Computed values

With HSE06, we obtain for a Si dangling bond (backed by three O) with added NH2 near the interface of SiO2 on Si0.75Ge0.25(001) strained to Si (3.6 Å into the amorphous SiO2 from interface 2) (remark: one site in one model; the site was built around H, so may be tight; a lower structure may be missing; not checked against measurements) a NH2-radical binding energy (bound if >0), q = 0 before and after binding of 4.97 eV, a binding energy (positive if bound) relative to a free NH2 radical, Fermi level at the VBM of Si0.75Ge0.25 of 4.97 eV, a NH2 binding energy vs. the free radical, positive when bound, E_F at Si0.75Ge0.25 mid-gap of 4.97 eV and a binding energy relative to the gas-phase NH2 radical (positive when bound), Fermi energy at the CBM of Si0.75Ge0.25 of 4.97 eV.
With r2SCAN, we obtain for an As dangling bond (backed by one Al, one Ga and one In) with added NH2 near the interface of Al2O3 on As-terminated In0.5Ga0.5As(001) (1.1 Å into the In0.5Ga0.5As from interface 1, the upper As-terminated (001) face of In0.5Ga0.5As against Al2O3) (remark: one site in one model; the site was built around H, so may be tight; a lower structure may be missing; the passivant also bonds to other atoms; not checked against measurements) a NH2-radical binding energy (bound if >0), q = 0 before and after binding of 2.89 eV, a binding energy (positive if bound) relative to a free NH2 radical, Fermi level at the VBM of In0.5Ga0.5As of 2.61 eV, a NH2 binding energy vs. the free radical, positive when bound, E_F at In0.5Ga0.5As mid-gap of 2.71 eV and a binding energy relative to the gas-phase NH2 radical (positive when bound), Fermi energy at the CBM of In0.5Ga0.5As of 2.80 eV.